{"compound": "InGaZnO4 in the amorphous state", "system": "Ga atom (bonded to 4 O; 2.41 Å from the defect) at interstitial H (charge +1; as a hydroxyl; nearest metals Ga at 2.3 Å, Ga at 2.4 Å, Zn at 2.6 Å, Zn at 2.6 Å and Ga at 2.9 Å)", "method": "LAK on r2SCAN geometries", "remark": "such values missed their lab check; a learned potential made the glass", "⁷¹Ga QCC (C_Q) [MHz]": 17.1}